rVV10 predicts that C6H18AlCl3N2 (Pnma) (uniaxial [100] strain of +2%) has an effective mass of electrons of 1.29 m_e. SG4 predicts that Li2ZnBr2I2 (P1) (uniaxial [010] strain of -1%) has an effective mass of electrons of 0.38 m_e. HSE06+D3 predicts that carbon dioxide (P4_2/mnm) (at a pressure of 1 GPa) has an effective mass of electrons of 0.71 m_e. rev-vdW-DF2 gives As2SSe2 (C2/m) (at a pressure of 0.5 GPa) an effective mass of electrons of 0.13 m_e. rSCAN predicts that lead hafnate (P4mm) has an effective mass of electrons of 0.32 m_e. MVS predicts that Ag2BiGaS4 (I-42m) has an effective mass of electrons of 0.65 m_e. r2SCAN predicts that Rb4RuO4 (C2/m) (remark: doubtful) has an effective mass of electrons of 4.11 m_e. HSE06 predicts that CaLi4As2 (C2/m) (lattice parameters set to CaLi4P2 values) has an effective mass of electrons of 0.38 m_e. HSE06 gives Pb3STeSe (C2/m) (remark: doubtful) an effective mass of electrons of 0.15 m_e. PBEsol predicts that SnGeSi4N8 (Pm) (+1% strain along the [100] axis, no transverse cell relaxation) has an effective mass of electrons of 0.42 m_e. LDA gives AlB2N3 (Cm) an effective mass of electrons of 0.96 m_e. N12-SX predicts that Se2S (P1) ((001) plane strained biaxially by -3.6%) has an effective mass of electrons of 0.45 m_e. r2SCAN predicts that Au2SiSe3 (Cmc2_1) has an effective mass of electrons of 0.44 m_e. PBEsol gives GeSi4 (Imm2) an effective mass of electrons of 0.27 m_e. PBEsol predicts that CdGeCl6 (R-3) (lattice parameters set to CdSnCl6 values) has an effective mass of electrons of 0.49 m_e. vdW-DF-C09 predicts that Sc2Al2B3N7 (Imm2) has an effective mass of electrons of 0.52 m_e. HSE06 gives Rb3TcO4 (I-42m) (+2% strain along the [100] axis, no transverse cell relaxation) an effective mass of electrons of 1.47 m_e. PBEsol predicts that Pb3P2Se6 (P-3) (+2% strain along the [1-100] axis, no transverse cell relaxation) has an effective mass of electrons of 0.38 m_e. PBEsol+D3(BJ) gives Zn3STe2 (C222) (remark: doubtful: the gap is so narrow that the bands may be inverted) an effective mass of electrons of 0.06 m_e. TASK gives K3TeO4F (P-43m) an effective mass of electrons of 1.66 m_e. HSE06 predicts that CdZn4S2Se3 (Imm2) ((100) biaxial strain, ε_∥ = -3%, ε_⊥ = 0) has an effective mass of electrons of 0.16 m_e. MVS gives chalcopyrite MgSiP2 (I-42d) an effective mass of electrons of 0.34 m_e. LDA gives C3H8ClNO4 (P2_1/c) (at a pressure of 1 GPa) an effective mass of electrons of 1.35 m_e. PBEsol gives RbNbCl6 (C2/m) (on the lattice of RbVCl6) an effective mass of electrons of 1.34 m_e. r2SCAN predicts that Rb2TeCl4Br2 (I4/mmm) (uniaxial [110] strain of -0.8%) has an effective mass of electrons of 0.53 m_e. PBEsol gives NaLiSc2S4 (P3m1) ((0001) plane strained biaxially by -4.5%) an effective mass of electrons of 0.63 m_e. r2SCAN gives BiGa2AlN4 (Aem2) an effective mass of electrons of 0.52 m_e. TM gives BaMg2O3 (Immm) an effective mass of electrons of 0.55 m_e. r2SCAN predicts that C10H8BrNO2S (P-1) has an effective mass of electrons of 1.82 m_e. MN12-SX gives Al6Si5 (R-3c) (uniaxial [0001] strain of +2%) an effective mass of electrons of 0.26 m_e. MS-PBEl gives ZnSnSSe (P6_3mc) ((0001) plane strained biaxially by -1%) an effective mass of electrons of 0.46 m_e. GLLB-SC predicts that Mg4SSe3 (Amm2) (+1.2% biaxial strain in the (001) plane) has an effective mass of electrons of 0.26 m_e.